Pd₂Al [I4/mmm], (110) surface plane, thickness t = 14.5 Å by HSE06 hybrid DFT (remark: doubtful: it includes the strain energy of another functional's geometry) → surface energy 1.47 J/m2